| compound | case | theory | remark | intrinsic-atomic-orbital (IAO) charge of O (ground state) [e] |
|---|---|---|---|---|
| a-HfO2-coated a-In3GaZn2O8 | O atom (bonded to 3 Hf at 2.00 to 2.21 Å; 0.3 Å from the defect's centre; 4.3 Å into the amorphous HfO2 from the interface) at an O vacancy (charge +2; 4.4 Å into the amorphous HfO2 from the interface) in a stack | HSE | one small model of the interface; includes a wider rearrangement of the stack; atoms move off their sites; the defect has rebonded away from its first site | -0.80 |
| a-HfO2 on monolayer WS2 | O atom (bonded to 3 Hf at 2.15 to 2.31 Å; 0.0 Å from the defect's centre; 2.0 Å into the amorphous HfO2 from the interface) at an O dangling bond (backed by three Hf) (charge -1; 2.0 Å into the amorphous HfO2 from the interface) in a stack | HSE06 on HSE06+D3(BJ) geometries | one small model of the interface | -0.88 |